DFT results

- CoAgAl2 (Fm-3m), (110) surface, 4.2 Å film: WC computed band gap 0.00 eV
- intermetallic YPt2Ni3 (P6/mmm, hexagonal), point defect Dy_Y, 1 in every 6 substituted: GGA-PBEsol substitution energy 0.23 eV
- intermetallic Fe9Al7In5 (P1, triclinic): r²SCAN net magnetic moment 0.98 μB per atom
- ordered Ta2Ge0.5Si0.5 (P4/mcc, tetragonal): r²SCAN volume 16.4 Å³ per atom
- hafnium molybdenum carbide (Hf2Mo2C3) (C2/m, monoclinic), (001) face, thickness t = 10.4 Å: r²SCAN mean distance to the nearest neighbour 2.095 Å, distance between the film's outermost nuclei 8.674 Å, shortest distance between two atoms 1.936 Å
- Cs2F4O2Os (C2/m, monoclinic): GGA-PBEsol elastic Debye temperature 169.9 K
- magnesium iron phosphide (MgFe6P4) (P-6m2, hexagonal), point defect O_P (6-fold site), 1 in every 12 substituted: PBEsol+DMFT (remark: doubtful: the result may owe much to the strain of another method's geometry) largest lasting moment of a d shell in the paramagnet 1.592 μB, largest instantaneous moment of a d shell 2.214 μB
- intermetallic HfNi3Zn2 (P-3m1, trigonal): r²SCAN volume 12.9 Å³ per atom